Simulation summary

* GaP (110) surface, otherwise clean, reaction PHC(CH3)3* → PH* + H* + CH2C(CH3)2(g) (β-hydride elimination; the group's β H atom goes to a surface P atom that is bonded to its site) at two bonded surface atoms (Ga-PHC(CH3)3 and P-H), surface supercell of 1.25 nm²: r2SCAN+rVV10 H-P bond length of the newly formed bond in the product 1.42 Å